DFT results

- amorphous SiO$_2$ with 4.1×10¹⁴ OH/cm², reaction [C4H9O3P]H* + Hf(NMe2)4 → [C4H9O3P]Hf(NMe2)3* + HNMe2 (Hf(NMe2)4 = tetrakis(dimethylamido)hafnium) at a full inhibitor layer of butylphosphonic acid (bound by BuPO3H2 + OH* → PC4H10O3* + H2O; 3.4 per nm²), less one molecule per cell,, 1.45 nm² supercell, gas pressure 10 Pa: transition-state theory on ωB97M-V//r2SCAN+rVV10 (remark: not checked against measurements; a chelated product may be lower; an upper limit; one patch of a glass that a learned potential made; the slab has a lower form; with estimated vibrations) Arrhenius activation energy for desorption of the gaseous product at 250 °C 1.03 eV, decadic logarithm of the rate constant for release of the gaseous product from the surface in s⁻¹ at 250 °C 6.9